ordered GaTe₀.₅Se₀.₅ (Pnma), sheet, 2-layer slab | rVV10 | EA: 4.5 eV
In₃Pt₁₂Mn (P4/mmm), Al-for-In substitution (site 1 of 2), 1 out of 6 | r2SCAN-L (remark: doubtful: it includes the strain energy of another functional's geometry) | substitution energy: -0.9 eV